Calculated properties

Q: What does rSCAN give for rhombohedral Rh2Pd3 (space group R-3m) (at 4 GPa)?
A: The near-Fermi-level density of states (DOS, window half-width ≈ 0.2 eV) is 1.661 states/eV per atom.

Q: What does DFT-PBEsol give for tetragonal Ti5TaSb2 (space group P-4m2) (+1% uniaxial strain along [001]) (remark: doubtful: the average over energy may be far from the value at the Fermi level itself, and can even change the other way)?
A: The near-Fermi-level density of states (DOS, window half-width ≈ 0.2 eV) is 1.547 states/eV per atom.